Computed values

LDA on r2SCAN+rVV10 geometries predicts that a (001)-oriented ferroelectric PbTiO3 film (P4mm) sandwiched between short-circuited VN(001) electrodes (17 cation planes thick, ending in TiO2, rock-salt VN strained to fit the film, abrupt single-domain model) (remark: the same calculation in r2SCAN+rVV10 missed its lab check; the electrode is strained by up to 5.3%; sensitive to the k-mesh; carriers spilled into the film in r2SCAN+rVV10, so barriers and fields reflect a pinned band edge, not the interface; includes any change in the interface's bonding) has a change in the electron barrier on polarization switching (pointing away from the electrode minus toward it) of 0.50 eV.